Relaxed structures from a DFT study of As on In's site at the P core of the 30° Shockley partial in InP (F-43m)

They can include metastable forms and reference structures, such as a clean host or a free molecule. Learned potentials proposed many of the starting structures, and made any amorphous part.

The defect in the dipole's cell (AsIn287P288), relaxed in r2SCAN:
576
Lattice="22.3452 -20.4671 0.9988 21.172 20.4671 -0.9253 0 0 16.707" pbc="T T T"
P 13.002 9.818 -0.418
P 17.866 6.373 -0.25
In 27.539 7.22 -0.258
P 27.516 9.78 -0.257
In 15.436 10.644 -0.285
In 29.912 10.655 -0.339
P 15.471 13.204 -0.254
P 25.131 6.37 -0.201
In 20.289 7.211 -0.203
P 20.28 9.772 -0.214
In 22.694 10.622 -0.206
P 22.708 13.181 -0.164
In 17.898 14.047 -0.175
In 25.115 14.034 -0.197
P 17.975 16.604 -0.078
P 25.155 16.592 -0.112
In 20.4 17.469 -0.055
In 22.907 0.404 0.028
P 13.745 -0.37 0.135
P 20.499 -0.449 0.06
As 15.938 0.56 0.102
In 20.694 -3 0.191
In 27.992 -2.978 0.236
P 18.296 -3.869 0.265
In 13.661 -2.989 0.334
P 30.529 -7.221 0.389
P 32.975 -3.731 0.366
In 11.203 -6.532 0.495
In 32.948 -6.31 0.478
P 11.308 -4.003 0.508
P 8.761 -7.264 0.625
In 6.374 -3.007 0.742
In 35.418 -2.923 0.847
P 6.463 -0.443 0.865
In 4.114 0.465 0.992
P 42.975 -0.44 1.102
In 40.577 0.422 1.169
P 4.421 3.004 1.246
P 35.62 -0.392 1.28
In 6.867 3.839 1.301
P 6.925 6.395 1.416
In 35.921 3.88 1.519
P 10.075 -0.619 1.639
P 35.964 6.431 1.561
In 9.361 7.218 1.605
P 11.89 2.941 1.693
P 33.515 3.124 1.688
In 14.306 3.826 1.75
P 14.242 6.388 1.731
In 31.134 7.278 1.702
P 31.12 9.825 1.733
In 11.793 10.69 1.655
P 28.749 6.382 1.824
In 16.664 7.233 1.833
P 16.654 9.791 1.812
In 26.307 10.621 1.837
P 19.106 2.918 1.902
P 26.408 2.965 1.95
In 21.526 3.784 1.944
In 28.809 3.821 1.883
P 21.498 6.348 1.89
In 23.911 7.206 1.885
P 23.898 9.767 1.878
In 19.075 10.632 1.872
P 19.099 13.191 1.915
P 26.316 13.181 1.876
In 21.514 14.043 1.933
P 31.255 -0.45 1.975
P 21.582 16.602 2.028
In 23.994 17.467 2
P 24.155 -0.447 2.11
In 19.241 0.352 2.145
In 26.556 0.411 2.068
P 16.903 -0.654 2.231
In 12.341 0.456 2.154
P 19.534 -17.486 2.301
In 21.941 -16.625 2.253
P 22.008 -14.068 2.341
In 24.422 -13.213 2.344
P 21.925 -3.847 2.283
In 24.336 -2.997 2.278
In 33.504 0.657 2.332
In 17.197 -13.204 2.403
P 17.2 -10.651 2.437
P 24.445 -10.654 2.379
In 19.611 -9.814 2.388
In 26.864 -9.805 2.417
P 19.586 -7.261 2.382
P 26.855 -7.247 2.39
In 21.993 -6.402 2.355
P 29.229 -3.834 2.357
In 17.154 -3.135 2.438
In 31.649 -2.945 2.391
In 14.745 -6.447 2.466
In 29.276 -6.391 2.458
P 14.725 -3.897 2.452
In 10.001 -3.092 2.482
P 31.727 -10.674 2.554
In 12.365 -9.835 2.571
P 12.347 -7.286 2.621
P 34.163 -7.204 2.594
In 7.544 -6.431 2.72
In 36.601 -6.391 2.823
P 7.593 -3.877 2.779
In 7.88 0.435 2.804
P 36.662 -3.834 2.918
In 39.111 -3.007 3.017
P 3.003 -0.439 3.092
P 39.374 -0.458 3.238
In 0.608 0.432 3.158
In 36.981 0.373 3.351
P 8.144 2.938 3.371
P 37.097 2.957 3.572
In 10.597 3.735 3.73
P 10.586 6.318 3.712
In 34.766 7.257 3.668
In 32.369 3.981 3.804
P 32.334 6.509 3.794
In 13.004 7.217 3.806
P 13.006 9.792 3.755
In 29.919 10.651 3.834
P 15.514 2.919 3.893
P 17.877 6.359 3.93
In 27.541 7.229 3.913
P 27.517 9.787 3.917
In 15.431 10.641 3.89
P 15.459 13.204 3.922
P 22.779 2.96 4.04
P 30.021 2.967 3.959
In 17.929 3.795 3.991
In 25.186 3.813 4.025
P 25.134 6.371 3.97
In 20.295 7.211 3.973
P 20.284 9.772 3.96
In 22.698 10.627 3.969
P 22.721 13.188 4.01
In 17.886 14.042 4.005
In 25.131 14.049 3.977
In 30.11 0.389 4.102
P 17.953 16.599 4.111
P 25.208 16.612 4.06
In 20.375 17.462 4.124
P 20.554 -0.455 4.209
P 27.718 -0.451 4.195
In 15.696 0.362 4.233
In 22.945 0.409 4.187
P 23.139 -17.477 4.339
In 25.558 -16.614 4.34
In 18.317 -16.635 4.398
P 25.631 -14.057 4.436
In 20.796 -13.22 4.437
P 25.559 -3.847 4.387
In 20.733 -3.002 4.378
In 27.977 -2.992 4.42
P 13.241 -0.449 4.385
P 18.387 -14.073 4.479
In 28.053 -13.205 4.496
P 20.813 -10.661 4.478
P 28.09 -10.643 4.517
In 15.997 -9.821 4.54
In 23.225 -9.806 4.466
P 15.977 -7.272 4.54
P 23.206 -7.249 4.452
In 18.398 -6.473 4.505
In 25.624 -6.402 4.468
P 18.37 -3.936 4.499
P 32.989 -3.719 4.54
In 13.486 -3.003 4.497
P 13.594 -10.667 4.628
In 30.516 -9.787 4.622
P 30.531 -7.214 4.566
In 11.115 -6.367 4.683
In 32.951 -6.301 4.653
P 11.066 -3.775 4.702
P 8.733 -7.262 4.802
In 6.453 -2.997 4.906
In 35.459 -2.965 5.018
P 6.763 -0.437 4.989
In 4.312 0.426 5.133
In 33.588 0.651 5.131
P 42.896 -0.445 5.287
In 40.503 0.424 5.37
P 4.452 2.981 5.411
P 35.839 -0.468 5.485
In 6.887 3.821 5.457
P 6.934 6.383 5.577
In 35.947 3.888 5.679
P 35.972 6.437 5.744
In 9.364 7.216 5.769
In 11.795 10.684 5.821
P 11.839 2.882 5.903
P 33.557 3.102 5.861
P 14.23 6.345 5.91
In 31.13 7.291 5.901
P 31.123 9.835 5.914
In 14.28 3.773 5.964
In 28.796 3.828 6.024
P 28.745 6.388 5.996
In 16.654 7.211 6.004
P 16.648 9.774 5.983
In 19.07 10.623 6.046
In 26.306 10.616 6.015
P 19.174 2.966 6.101
P 26.396 2.968 6.119
In 21.584 3.814 6.129
P 21.516 6.37 6.068
In 23.928 7.215 6.06
P 23.899 9.772 6.055
P 19.099 13.183 6.086
P 26.301 13.171 6.059
In 21.514 14.041 6.103
P 31.457 -0.375 6.179
P 21.585 16.6 6.192
In 23.995 17.475 6.156
P 16.972 -0.449 6.322
P 24.13 -0.448 6.302
In 19.361 0.416 6.28
In 26.521 0.414 6.269
In 21.925 -16.621 6.432
P 19.516 -17.484 6.478
P 22 -14.063 6.521
In 24.413 -13.202 6.521
In 21.997 -6.403 6.543
P 21.933 -3.848 6.482
P 29.254 -3.809 6.531
In 17.11 -3 6.507
In 24.34 -2.996 6.467
In 17.203 -13.202 6.582
P 17.202 -10.649 6.625
P 24.444 -10.644 6.556
In 19.617 -9.825 6.586
In 26.865 -9.793 6.596
P 19.597 -7.277 6.6
P 26.863 -7.233 6.568
In 14.761 -6.423 6.622
In 29.286 -6.371 6.634
P 14.717 -3.867 6.559
In 31.676 -2.897 6.565
In 12.109 0.402 6.565
P 31.728 -10.677 6.725
In 12.371 -9.833 6.709
P 12.361 -7.284 6.708
P 34.161 -7.209 6.767
In 7.528 -6.454 6.909
In 9.933 -3.104 6.926
In 36.597 -6.397 7.01
P 7.535 -3.906 7.002
P 36.651 -3.84 7.124
In 39.093 -2.994 7.206
P 3.019 -0.429 7.185
In 7.69 0.447 7.229
In 0.62 0.431 7.277
P 39.319 -0.442 7.461
In 36.924 0.452 7.605
P 8.091 2.968 7.572
P 9.939 -0.629 7.746
P 37.098 3.007 7.763
In 34.755 7.275 7.844
In 10.559 3.753 7.916
P 10.573 6.331 7.887
P 13.005 9.796 7.925
In 32.354 3.899 7.952
P 32.345 6.454 7.961
In 12.997 7.221 7.971
In 29.905 10.638 8.015
P 15.547 2.974 8.098
P 29.984 3.002 8.124
P 17.888 6.388 8.109
In 27.541 7.215 8.095
P 20.283 9.781 8.139
P 27.51 9.772 8.096
In 15.435 10.635 8.063
In 22.697 10.626 8.147
P 15.471 13.196 8.097
In 30.162 0.455 8.21
P 22.796 2.965 8.233
In 17.96 3.835 8.171
In 25.203 3.815 8.211
P 25.134 6.371 8.152
In 20.308 7.226 8.15
P 22.703 13.183 8.19
In 17.896 14.043 8.177
In 25.108 14.033 8.156
P 25.138 16.589 8.241
P 27.766 -0.432 8.346
P 17.975 16.6 8.275
In 20.4 17.467 8.299
P 20.526 -0.434 8.413
In 15.862 0.447 8.419
In 22.931 0.412 8.383
P 23.142 -17.48 8.503
In 25.562 -16.615 8.496
In 20.701 -2.986 8.549
P 13.524 -0.479 8.503
In 18.331 -16.625 8.586
P 25.632 -14.059 8.599
In 20.802 -13.218 8.624
In 23.233 -9.802 8.648
P 23.217 -7.244 8.635
In 25.633 -6.393 8.648
P 18.295 -3.834 8.618
P 25.575 -3.836 8.568
In 27.993 -2.975 8.592
P 18.393 -14.065 8.661
In 28.058 -13.216 8.659
P 20.824 -10.662 8.67
P 28.09 -10.652 8.688
In 15.984 -9.803 8.716
P 15.956 -7.245 8.719
P 30.528 -7.218 8.739
In 18.364 -6.393 8.663
P 32.974 -3.727 8.715
In 13.553 -3.035 8.664
P 13.572 -10.635 8.806
In 30.514 -9.791 8.792
In 11.179 -6.572 8.846
In 32.946 -6.304 8.823
P 11.233 -4.055 8.858
P 8.739 -7.286 8.977
In 6.354 -3.006 9.095
In 35.419 -2.921 9.199
P 6.401 -0.443 9.225
In 4.067 0.468 9.347
P 42.976 -0.442 9.456
In 40.578 0.42 9.523
P 35.621 -0.391 9.634
P 4.407 3.003 9.596
In 6.854 3.84 9.646
P 6.918 6.396 9.764
In 35.922 3.884 9.873
P 35.965 6.436 9.916
In 9.352 7.221 9.946
P 9.979 -0.638 9.989
P 11.884 2.933 10.045
P 33.515 3.128 10.042
In 11.787 10.703 9.983
In 14.294 3.843 10.142
P 14.236 6.401 10.082
In 31.139 7.283 10.057
P 31.127 9.83 10.087
In 28.812 3.824 10.239
P 21.517 6.378 10.247
P 28.753 6.385 10.179
In 16.664 7.236 10.185
In 23.93 7.221 10.241
P 16.654 9.794 10.164
P 23.902 9.778 10.232
In 19.076 10.635 10.227
In 26.311 10.624 10.191
P 26.31 13.181 10.23
P 31.256 -0.447 10.329
P 19.169 2.98 10.29
P 26.411 2.969 10.306
In 21.583 3.822 10.311
P 19.098 13.194 10.27
In 21.514 14.045 10.289
In 26.555 0.415 10.43
P 21.581 16.603 10.385
In 23.993 17.468 10.36
P 24.149 -0.44 10.481
In 12.238 0.427 10.492
In 19.337 0.433 10.503
In 21.941 -16.629 10.608
P 21.922 -3.835 10.645
In 24.336 -2.99 10.638
P 16.934 -0.409 10.594
P 19.534 -17.488 10.654
P 22.011 -14.072 10.699
In 24.424 -13.214 10.698
P 24.449 -10.656 10.734
P 26.858 -7.246 10.745
In 21.993 -6.391 10.713
P 29.231 -3.833 10.712
In 17.102 -2.965 10.706
In 31.651 -2.943 10.744
In 33.505 0.661 10.684
In 17.198 -13.197 10.758
P 17.201 -10.642 10.792
In 19.607 -9.791 10.75
In 26.867 -9.805 10.771
P 19.579 -7.232 10.75
In 14.753 -6.406 10.817
In 29.279 -6.389 10.811
P 14.713 -3.847 10.78
In 9.969 -3.102 10.837
P 31.725 -10.671 10.899
In 12.373 -9.824 10.926
P 34.162 -7.194 10.936
P 12.359 -7.273 10.97
In 7.537 -6.437 11.073
P 7.568 -3.885 11.133
In 36.602 -6.389 11.171
In 7.831 0.432 11.154
P 36.664 -3.832 11.269
In 39.113 -3.007 11.37
P 2.995 -0.44 11.462
In 0.602 0.43 11.52
P 39.377 -0.458 11.593
In 36.983 0.374 11.704
P 8.123 2.936 11.716
P 37.098 2.958 11.925
In 34.769 7.267 12.022
In 10.57 3.748 12.059
P 10.574 6.332 12.054
In 12.974 7.281 12.12
P 12.995 9.842 12.091
In 32.371 3.985 12.159
P 32.338 6.515 12.15
In 15.433 10.654 12.24
In 29.923 10.656 12.187
P 15.496 3.012 12.281
P 30.024 2.97 12.315
P 17.88 6.385 12.288
P 25.141 6.376 12.328
In 20.302 7.225 12.33
In 27.546 7.234 12.269
P 20.288 9.784 12.316
P 27.522 9.791 12.271
In 22.703 10.634 12.325
P 15.46 13.215 12.274
In 25.136 14.053 12.334
P 22.793 2.969 12.412
In 17.933 3.827 12.356
In 25.199 3.818 12.387
P 22.725 13.195 12.366
In 17.888 14.048 12.36
P 25.215 16.616 12.419
In 30.112 0.39 12.458
P 17.954 16.604 12.466
In 20.377 17.464 12.482
P 20.529 -0.432 12.605
P 27.72 -0.45 12.552
In 22.937 0.418 12.562
In 15.621 0.476 12.624
P 23.138 -17.48 12.694
In 25.555 -16.614 12.695
P 25.561 -3.846 12.742
In 20.713 -2.984 12.729
P 13.214 -0.431 12.721
In 18.319 -16.634 12.751
P 18.389 -14.071 12.831
P 25.632 -14.057 12.79
In 20.798 -13.218 12.789
In 28.055 -13.205 12.849
P 20.816 -10.658 12.828
In 23.229 -9.805 12.818
P 23.21 -7.247 12.803
In 18.372 -6.374 12.84
In 25.628 -6.402 12.822
P 18.303 -3.809 12.804
In 13.48 -2.983 12.839
In 27.98 -2.991 12.775
P 28.094 -10.643 12.87
In 16.001 -9.8 12.891
P 15.975 -7.245 12.89
P 30.535 -7.214 12.918
P 32.991 -3.719 12.892
P 13.6 -10.655 12.984
In 30.52 -9.787 12.973
In 11.119 -6.362 13.03
In 32.954 -6.301 13.003
P 11.069 -3.768 13.046
P 8.737 -7.256 13.153
In 6.461 -2.996 13.271
In 35.46 -2.965 13.37
P 6.773 -0.436 13.36
In 4.32 0.426 13.496
In 33.59 0.652 13.483
P 42.898 -0.444 13.651
In 40.504 0.425 13.727
P 35.84 -0.467 13.837
P 4.452 2.982 13.765
In 6.886 3.823 13.81
P 6.935 6.385 13.932
In 35.949 3.89 14.031
P 35.974 6.439 14.097
In 9.364 7.22 14.123
P 11.817 2.934 14.233
P 33.559 3.103 14.214
P 14.2 6.486 14.23
In 11.793 10.694 14.178
In 14.195 3.951 14.27
In 31.131 7.295 14.256
P 16.652 9.801 14.337
P 31.124 9.84 14.269
In 28.799 3.83 14.382
P 21.513 6.372 14.423
P 28.747 6.39 14.352
In 16.654 7.244 14.357
In 23.926 7.218 14.415
P 23.903 9.776 14.409
In 19.077 10.636 14.402
In 26.312 10.624 14.369
P 19.104 13.193 14.442
P 26.315 13.181 14.414
P 31.462 -0.378 14.532
P 19.154 2.977 14.466
P 26.4 2.968 14.481
In 21.573 3.815 14.49
In 21.52 14.046 14.46
P 21.591 16.605 14.548
In 24.003 17.477 14.514
In 26.52 0.414 14.626
P 24.128 -0.45 14.663
In 19.296 0.432 14.672
P 19.517 -17.483 14.831
In 21.927 -16.622 14.786
P 21.921 -3.846 14.823
In 24.332 -2.998 14.816
P 16.843 -0.395 14.753
P 22.003 -14.064 14.872
In 17.205 -13.198 14.932
In 24.416 -13.203 14.876
P 24.448 -10.645 14.909
In 19.612 -9.805 14.92
P 19.585 -7.251 14.914
P 26.867 -7.236 14.92
In 21.994 -6.401 14.889
P 14.708 -3.86 14.902
P 29.258 -3.811 14.884
In 17.084 -2.978 14.901
In 31.68 -2.901 14.92
In 12.212 0.482 14.921
P 17.203 -10.644 14.973
In 26.87 -9.796 14.95
In 14.758 -6.421 14.979
In 29.29 -6.374 14.988
P 31.729 -10.673 15.079
In 12.371 -9.827 15.065
P 12.36 -7.275 15.062
P 34.161 -7.201 15.122
In 7.544 -6.439 15.265
In 9.98 -3.08 15.285
In 36.598 -6.393 15.365
P 7.575 -3.888 15.36
P 36.651 -3.837 15.478
In 39.092 -2.991 15.56
P 3.034 -0.428 15.551
In 0.632 0.433 15.637
In 7.762 0.45 15.579
P 39.317 -0.441 15.816
P 8.098 2.976 15.925
In 36.923 0.452 15.959
P 10.05 -0.595 16.103
P 37.099 3.006 16.115
P 10.576 6.344 16.245
In 34.754 7.272 16.197
P 15.414 3.017 16.301
In 10.559 3.768 16.272
In 32.356 3.897 16.306
P 32.344 6.452 16.315
In 12.992 7.249 16.343
P 29.986 3 16.479
In 17.86 3.812 16.506
In 30.165 0.453 16.561
P 22.784 2.957 16.587
In 25.194 3.813 16.567
P 27.771 -0.435 16.696
P 23.147 -17.478 16.858
In 18.331 -16.625 16.938
In 25.568 -16.616 16.854
P 25.573 -3.84 16.915
P 18.392 -14.065 17.011
P 25.635 -14.059 16.955
In 20.801 -13.215 16.969
In 28.062 -13.218 17.017
P 20.82 -10.658 17.003
P 28.093 -10.653 17.044
In 23.232 -9.803 16.997
P 23.215 -7.246 16.98
In 18.369 -6.419 17.001
In 25.632 -6.396 16.997
In 15.983 -9.811 17.067
P 15.955 -7.255 17.069
P 13.57 -10.638 17.159
In 30.518 -9.793 17.151
